{"compound": "BaPt", "space_group": "P63/mmc", "method": "HSE03", "remark": "without LO-TO splitting", "highest zone-center phonon [cm-1]": 138}
{"compound": "Bi2GaO4F", "space_group": "C2/m", "method": "DFT-LDA", "volume [Å³/atom]": 12.7}
{"compound": "GaB2As2Sb", "space_group": "Imm2", "method": "HSE12s", "computed band gap [eV]": 0.00}
{"compound": "tetragonal In4PN2Sb", "space_group": "P-4m2", "method": "DFT (PBEsol)", "remark": "without LO-TO splitting", "highest zone-center phonon [cm-1]": 442}
{"compound": "tetragonal RuPdSi2", "space_group": "P4/mmm", "method": "RPA@r2SCAN", "formation energy [eV/atom]": -0.33}
{"compound": "cubic LiLaScCd", "space_group": "F-43m", "method": "vdW-DF2", "density of states within about 0.2 eV of the Fermi level [states/eV per atom]": 1.490, "mean Fermi velocity [10⁵ m/s]": 2.110}
{"compound": "chalcopyrite ZnSnAs2", "space_group": "I-42d", "system": "-1% biaxial strain in the (001) plane", "method": "rSCAN", "computed smallest direct gap [eV]": 0.298, "experiment": "unstrained ZnSnAs2 (I-42d): band gap = 0.7 eV"}
{"compound": "cubic Nb3CrC4", "space_group": "Pm-3m", "system": "ε_biax = -2% in the (001) plane", "method": "LAK", "computed band gap [eV]": 0.00}
{"compound": "trigonal SnSi5C6", "space_group": "P31m", "method": "GFN1-xTB (tight binding)", "volume [Å³/atom]": 11.6}
{"compound": "tetragonal Ni5BiTe2", "space_group": "I4/mmm", "method": "r2SCAN+rVV10", "volume [Å³/atom]": 17.5}
{"compound": "tetragonal AgInAl3", "space_group": "I4mm", "method": "DFT-LDA", "remark": "doubtful", "density of states within about 0.4 eV of the Fermi level [states/eV per atom]": 0.275}
{"compound": "rhombohedral CsAgBr2", "space_group": "R-3m", "system": "lattice parameters set to RbAgBr2 values", "method": "r2SCAN meta-GGA", "lowest optical phonon at the zone centre (negative if imaginary) [cm⁻¹]": 59.82, "mean electronic relative permittivity": 3.633, "long-wavelength refractive index (mean over directions)": 1.906, "birefringence (extraordinary less ordinary index)": -0.070}